Q: What does PBEsol give for Mn segregant at the N-terminated Rh(111)/WC-type TaN(0001) coincidence interface (one impurity atom per 1.00 nm², near-coincidence match of 16:13 surface cells, in-plane rotation 13.9°, misfit accommodated by straining TaN 1.5% and 1.5%) (remark: the same calculation in r2SCAN missed its lab check; an idealized interface, with no sites tried inside the TaN; the fracture surfaces are metastable)?
A: The Rice-Wang embrittlement energy per solute atom, signed negative for embrittlers and positive for cohesion enhancers, solute ending up on the TaN fracture surface is -0.02 eV.

Task: estimate the r2SCAN result for In at the (11-21)[1-100] symmetric tilt grain boundary in hcp Ru (one solute atom per 0.84 nm²) (remark: only its sign was checked against measurements; the host has moments that may be an artifact).
Answer: Rice-Wang ΔW_sep per solute, most favorable free-surface site on either side of the fracture (< 0 embrittling) -2.44 eV and ΔW_sep per unit area with the solute on its preferred fracture surface, at the most stable site -0.47 J/m^2

Task: estimate the PBEsol result for zirconium impurity at the CSL Σ3 (112)[1-10] symmetric tilt boundary in face-centred cubic aluminum (one solute per 0.78 nm² of boundary area) (remark: only its sign in r2SCAN was checked against measurements; may depend on the cell's size).
Answer: change in ideal work of separation per segregant atom, Rice-Wang thermodynamic model, segregant remaining at its as-fractured site (negative if embrittling) 0.95 eV

Task: estimate the RPBE result for Rh at the Σ3 (110) twist grain boundary in bcc Mo (one solute atom per 0.84 nm²) (remark: only its sign in r2SCAN was checked against measurements).
Answer: Rice-Wang ΔW_sep per solute, most favorable free-surface site on either side of the fracture (< 0 embrittling) -0.46 eV

Q: What does RPBE give for N solute at the fcc Rh Σ5 (001) twist grain boundary (one solute per 0.72 nm² of boundary area) (remark: only its sign in r2SCAN was checked against measurements)?
A: The change in ideal work of separation per segregant atom, Rice-Wang thermodynamic model, segregant remaining at its as-fractured site (negative if embrittling) is -0.79 eV.

Task: estimate the r2SCAN result for Mg-for-Al substitution at the Σ5 (310)[001] symmetric tilt grain boundary in RhAl of CsCl type (one solute per 0.84 nm² of boundary area) (remark: not checked against measurements).
Answer: Rice-Wang ΔW_sep per solute, most favorable free-surface site on either side of the fracture (< 0 embrittling) -0.18 eV, ΔW_sep per unit area with the solute on its preferred fracture surface, at the most stable site -0.03 J/m^2 and ΔE_seg,surf vs substitutional site in bulk RhAl, most stable site on either fracture surface, negative if bound -0.26 eV

Task: estimate the RPBE result for tin impurity at the CSL Σ3 (112)[1-10] symmetric tilt boundary in face-centred cubic iridium (one solute per 0.72 nm² of boundary area) (remark: only its sign in r2SCAN was checked against measurements).
Answer: change in ideal work of separation per segregant atom, Rice-Wang thermodynamic model, segregant remaining at its as-fractured site (negative if embrittling) -2.10 eV

Task: estimate the RPBE result for As substituting for Si at the coincidence interface of tetragonal MoSi2(110) with N-terminated WC-type TaN(0001) (one impurity atom per 0.71 nm², near-coincidence match of 4:9 surface cells, in-plane rotation 0.1°, misfit accommodated by straining TaN 2.8% and 2.5%) (remark: the same calculation in r2SCAN missed its lab check; an idealized interface, with no sites tried inside the TaN; the fracture surfaces are metastable).
Answer: Rice-Wang embrittlement energy per solute atom, signed negative for embrittlers and positive for cohesion enhancers, solute ending up on the MoSi2 fracture surface -1.26 eV

Task: estimate the PBEsol result for Ru substituting for Mo at the tetragonal MoSi2(110)/Ti-terminated TiN(111) coincidence interface (one impurity atom per 0.71 nm², near-coincidence match of 4:9 surface cells, in-plane rotation 0.1°, misfit accommodated by straining TiN 0.9% and 0.6%) (remark: the same calculation in r2SCAN missed its lab check; an idealized interface, with no sites tried inside the TiN; the conductor would break within itself first).
Answer: Rice-Wang embrittlement energy per solute atom, signed negative for embrittlers and positive for cohesion enhancers, solute ending up on the TiN fracture surface 2.32 eV

Task: estimate the PBEsol result for Mo substituting for Ru at the coincidence interface of RuAl(110) with Si-terminated 3C-SiC(111) (one solute atom per 1.64 nm², matched at 13:20 surface cells, rotated by 16.1°, SiC strained by 0.8% and -1.3%) (remark: the same calculation in r2SCAN missed its lab check; an idealized interface, with no sites tried inside the SiC).
Answer: Rice-Wang embrittlement energy per solute atom, signed negative for embrittlers and positive for cohesion enhancers, solute ending up on the RuAl fracture surface -0.33 eV

Q: What does r2SCAN give for interstitial F at the coincidence interface of Pnma NiSi(010) with Ta-terminated WC-type TaN(0001) (one solute atom per 1.42 nm², matched at 5:19 surface cells, rotated by 7.4°, TaN strained by 3.5% and -3%) (remark: this method missed its lab check; an idealized interface, with no sites tried inside the TaN; the host has moments that may be an artifact; the conductor would break within itself first)?
A: The Rice-Wang embrittlement energy per solute atom, signed negative for embrittlers and positive for cohesion enhancers, solute ending up on the TaN fracture surface is -3.21 eV and the change in ideal work of separation per unit area on solute segregation, solute remaining on the TaN surface is -0.36 J/m^2.

Task: estimate the RPBE result for Te at the coincidence interface of Cu(111) with Ru(0001) (one solute atom per 0.72 nm², matched at 13:12 surface cells, rotated by 16.1°, Ru strained by -2.7% and -2.7%) (remark: the same calculation in r2SCAN missed its lab check; an idealized interface, with no sites tried inside the Ru; the conductor would break within itself first).
Answer: Rice-Wang change in work of separation per solute atom, solute on the Cu fracture surface (negative if embrittling) -1.74 eV